hexagonal La3CuPbS7 (No. 173) was studied in sX-LDA, where its calculated smallest valence-to-conduction band gap at the same k-point equals 1.705 eV.

orthorhombic CaV4O10 (No. 25) (FM) was studied in HSE06, where its magnetic moment equals 0.1 μ_B/atom.

NbTa2Fe3 (P4/mmm) was studied in PBEsol, where its E_f equals -0.2 eV atom⁻¹.

Within PET-OMat-S (machine-learned potential), beta-WB (+0.8% [010] uniaxial strain) is found to have a strain energy Es of 0.616 meV per atom and a σ_uniaxial (tensile > 0) of 2.368 GPa.

In2Al5Sb6As (R3m) was studied in PET-MAD-S 1.6+D3(BJ) (machine-learned potential), where its volume per atom equals 30 A^3/atom.

Within r2SCAN, rhombohedral LiFeHfSnO6 (No. 146) (remark: not the ground state) is found to have a magnetic moment of 0.5 μ_B/atom.

tetragonal SiH8 (No. 119) (under an applied pressure of 1 GPa) was studied in GLLB-SC, where its mh* (harmonic average over directions) equals 2.802 m_e.

cubic ordered Cd0.5Zn0.5 (No. 221) was studied in r2SCAN (remark: doubtful: the cell is unstable against strain in DFT), where its C11 equals 36.87 GPa, its C12 equals 76.76 GPa and its C44 equals -6.22 GPa.

Within B3PW91, PtZrSnSe6 (P312) is found to have a calculated VBM–CBM gap of 1.7 eV.

monoclinic C3H9ClGe (No. 11) (lattice fixed to that of C3H9ClSi) was studied in GAM, where its calculated VBM–CBM gap equals 5.3 eV.

orthorhombic HfPtO4 (No. 65) was studied in SevenNet-l3i5 (machine-learned potential), where its bulk modulus K equals 229 GPa.

trigonal HfTi3C2Se2 (No. 156) was studied in RPA@r²SCAN, where its E_f equals -1.2 eV atom⁻¹.

Within SCAN+rVV10, orthorhombic PbPdPt2O6 (No. 65) is found to have an E_f of -0.9 eV atom⁻¹.

Within rev-vdW-DF2, cubic Co3Si (No. 221) is found to have a volume per atom of 10 A^3/atom.

Within LDA, Li2CdSi (Fm-3m) is found to have a lowest Γ-point phonon frequency excluding acoustic modes (imaginary reported as negative) of 142.6 cm-1.

Within r2SCAN, cubic Ca2AlBiO6 (No. 225) is found to have an E_f of -2.4 eV atom⁻¹.

Fe2PtCoNi4 (P4/mmm) was studied in MACE-MPA-0 (machine-learned potential), where its volume per atom equals 12 A^3/atom.

Within PBEsol, tetragonal Co2WGe3 (No. 115) is found to have a volume per atom of 15 A^3/atom.

m-Nb12O29 was studied in vdW-DF3-opt2, where its density of states N(E) averaged over approximately EF ± 0.4 eV equals 0.177 states/eV per atom.

Zr2CuAsP (P3m1) (at 2.5 GPa) was studied in HSE06 (remark: doubtful: the run may have ended in a false, metastable or unconverged electronic or spin state), where its volume per atom equals 17 A^3/atom.

Within r²SCAN+D3(BJ), triclinic C18H10S4 (No. 2) (under an applied pressure of 2 GPa) is found to have a lattice parameter along the a axis of 6.803 angstrom, a unit-cell parameter b of 7.072 angstrom, a c-axis lattice parameter of 7.935 angstrom, a density of 1.732 g/cm³, an average nearest-neighbour interatomic distance of 1.237 angstrom and a shortest S–X distance (X in the first shell) of 1.643 angstrom.

trigonal Ca3Ga3Sn2VO14 (No. 150) (lattice fixed to that of Ca3Al3Sn2VO14) was studied in BLYP, where its calculated smallest valence-to-conduction band gap at the same k-point equals 1.780 eV.

tetragonal Cs2InH5 (No. 123) was studied in HSE06, where its volume per atom equals 22 A^3/atom.

Within AM05, hexagonal NaFeH3 (No. 194) (90-degree spiral spin configuration) (remark: doubtful) is found to have an energy relative to the FM-initialized state of 136.4 meV per Fe atom.

Within r²SCAN+D3(BJ), Al2TeS4 (C2/m) is found to have a mh* (harmonic average over directions) of 0.922 m_e.

monoclinic Ba2TiO2S2 (No. 11) was studied in r2SCAN (remark: doubtful), where its mh* (harmonic average over directions) equals 2.004 m_e.

Within PBEsol, tetragonal Cr2NiCu (No. 123) is found to have a density of states N(E) averaged over approximately EF ± 0.4 eV of 1.048 states/eV per atom, a largest on-site spin moment of 1.454 μB, a MAE (positive for easy axis) of 0.021 meV per atom, a MCA energy density (+ easy axis, − easy plane) of 0.309 MJ/m³ and an orbital contribution to the magnetic moment of the most magnetic element of -0.007 μB.

tetragonal TiTe3 (No. 123) was studied in PBEsol, where its magnetic moment equals 0.5 μ_B/atom.

Within mBEEF, Sn4S3Te (Amm2) (+1.6% biaxial strain in the (100) plane) is found to have a calculated VBM–CBM gap of 0.2 eV.

Within r²SCAN+D3(BJ), ZrTiTe4 (P2/m) (+1% uniaxial strain along [001]) is found to have a longest center-to-vertex distance in the Ti coordination polyhedron of 2.807 angstrom and an avg. transverse strain εT of -0.211 %.

Within PBEsol, trigonal MgTiCl6 (No. 147) is found to have an E_f of -1.7 eV atom⁻¹.

tetragonal W2RuPt9 (No. 123) was studied in HSE06, where its calculated VBM–CBM gap equals 0.0 eV.